Calculated properties

| Formula | Symmetry | Case | Theory | Result |
|---|---|---|---|---|
| Mg3Mo2F12 | P-421m | - | r²SCAN | incompressibility 72 GPa |
| monoclinic intermetallic Ir₂Al₉ | P2₁/c | elements: metals | r²SCAN | lowest antisite pair formation energy 2.47 eV |
| orthorhombic copper indium titanium sulfide (CuInTiS₃) | Cmcm | - | r²SCAN | total magnetic moment per atom 0.00 μB/atom |
| cubic terbium thorium selenide (Tb₆ThSe₈) | Fm3̄m | - | r²SCAN | volumetric mass density 7.90 g/cc; formation energy ΔEcp relative to the most competing phases 35 meV atom⁻¹; density of states at the Fermi energy 0.51 per eV per atom |